According to r²SCAN with semicore states, an In atom (bonded to 5 O at 2.01 to 2.23 Å) in amorphous 1:2:1 indium-gallium-zinc oxide (defect-free quenched configuration #4) (remark: such values missed their lab check, which had only other elements; a learned potential made the glass) has a ¹¹⁵In quadrupolar coupling constant C_Q of -286 MHz.
At the LAK on r²SCAN geometries level, an In atom (bonded to 6 O; 3.82 Å from the defect) at interstitial H (charge -1; as a hydroxyl; nearest metals Zn at 2.5 Å, In at 2.6 Å, In at 2.7 Å, In at 3.4 Å and In at 3.6 Å) in amorphous 10:1:1 indium-gallium-zinc oxide (remark: such values missed their lab check, which had only other elements; a learned potential made the glass; it may ionize in a larger cell; metals trap two of the electrons, and in HSE06 such forms are almost never as stable as charge +1; includes a lasting rearrangement of the glass) shows a ¹¹⁵In quadrupolar coupling constant C_Q of 202 MHz.